Computed values

SnPbGe2Si2 (Cm) by MACE-MPA-0 (machine-learned potential) → bulk modulus 52 GPa
HfSnSiGeO8 (Cmm2) by MACE-MPA-0 (machine-learned potential) → bulk modulus 214 GPa
lonsdaleite silicon by PBEsol → bulk modulus 94 GPa; vs measured: Si (diamond, Fd-3m): bulk modulus 97.83 GPa (single crystal, from stiffness constants)
C2Ge5Si3 (No. 8) by PBE → bulk modulus 87 GPa
N4Nb3Ta (No. 25) by PET-OMat-S (machine-learned potential) → bulk modulus 324 GPa
Cd4Mg3Se3Te5Zn (No. 6) by PET-OMat-S (machine-learned potential) → bulk modulus 38 GPa
CoFeMn (No. 107) by MEAM (force field) → bulk modulus 179 GPa
CoNi4Al5 (P4/mmm) by MEAM (force field) → bulk modulus 158 GPa
Al2In2PAs3 (Amm2) by LDA → bulk modulus 70 GPa
HfO8TiZr2 (No. 21) by PBEsol → bulk modulus 187 GPa
Ag12AlSb2Si (No. 42) by PET-MAD-S 1.6 (machine-learned potential) → bulk modulus 89 GPa
Mg3Cu5 (Amm2) by EAM (force field) → bulk modulus 92 GPa
Au (Fm-3m) by PBE → bulk modulus 139 GPa; vs measured: bulk modulus 167 GPa (fcc, 298 K)
CsSrCl3 (cesium strontium chloride) (No. 63) by PET-MAD-S 1.6 (machine-learned potential) → bulk modulus 19 GPa
Cu3SSe3V (No. 160) by PET-OMat-S (machine-learned potential) → bulk modulus 37 GPa
Li3PS3Se (No. 8) by SevenNet-0+D3(BJ) (machine-learned potential) → bulk modulus 29 GPa